Computed values

Calculations on neutral antisite copper on the niobium sublattice (Cu(Nb)) (14-fold site) in Nb3Ru4Cu (space group I4/mmm, #139) (vs. pure elements, 32 atoms/cell) with GAM (remark: doubtful: it includes the strain energy of another functional's geometry) yield a formation energy of 1.31 eV.